Calculated properties

Within r²SCAN, Ge substituting for As in CdAs2 (space group I4122) (under +1% of biaxial strain in the (001) plane, 25% Ge) is found to have a computed widest gap near the Fermi level of 0.507 eV and a computed gap between filled and empty levels of 0.000 eV. Experiment gives undoped CdAs2 (tetragonal, I4122) a band gap of 1.0 eV.
A neutral Si vacancy (next to 3 Mo, 5 Si and 2 W) in W2MoSi6 (space group Fmmm) (27-atom cell) was studied in optB88-vdW, where its density of states within about 0.4 eV of the Fermi level equals 0.353 states/eV per atom.
ordered Ge2.5Si1.5C (space group Cm) was studied in PET-MAD-S 1.6 (machine-learned potential), where its lowest optical phonon at the zone centre (negative if imaginary) equals 90.02 cm⁻¹.
Ti2ZrCN2 (space group I4mm) was studied in PBEsol, where its volume equals 10.5 Å³/atom.
Au2AgPd(11-20) surface (space group P-6m2) (5.8 Å thick film) was studied in PBE, where its density of states within about 0.2 eV of the Fermi level equals 0.448 states/eV per atom.
Within MACE-MPA-0 (machine-learned potential), neutral Ga_Al (4-fold site) in InGaAl2O6 (space group Cm) (30-atom cell, chemical potentials of the pure elements) is found to have a defect formation energy of 2.67 eV.
The (11-20) surface of wurtzite MgO (space group P63mc) (13.2 Å film) was studied in rigid-ion Morse (force field), where its surface energy equals 1.28 J/m2. In experiments on MgO (Fm-3m), the mean surface energy is 1 J/m² (298 K, in vacuum or inert gas).
S_C in TiTaCN (space group R3m) (1/7 substitution) was studied in PBE (remark: doubtful: it includes the strain energy of another functional's geometry), where its substitution energy equals 1.57 eV.
inverse Heusler Fe2NiSi was studied in SevenNet-l3i5 (machine-learned potential), where its volume equals 11.0 Å³/atom.
Within PBE, ordered NiGe0.5Si0.5(100) surface (space group Pmn2_1) (6.8 Å thick film) is found to have a work function of 4.61 eV.
Ta3VO10 (space group Amm2) was studied in r²SCAN, where its lattice constant a equals 6.998 Å, its lattice constant b equals 7.027 Å and its lattice constant c equals 9.248 Å.
Within PBEsol, PdTa2S4Te2 (space group Cm) is found to have a density of states within about 0.4 eV of the Fermi level of 0.262 states/eV per atom.
A sheet of Sb2SSeTe (space group P21/m) (2 layers) was studied in PBEsol+D3(BJ), where its ionization energy equals 4.94 eV.
Within r²SCAN, PbSnSeTe(11-20) surface (space group R3m) (8.8 Å thick film) is found to have a computed smallest direct gap of 1.022 eV.
B11 TiAg(100) surface (space group P4/nmm) (5.8 Å thick film) was studied in PBE, where its surface energy equals 1.57 J/m2.
Within HSE06@PBE, Au3PS3 (space group R3c) is found to have a computed band gap of 2.29 eV.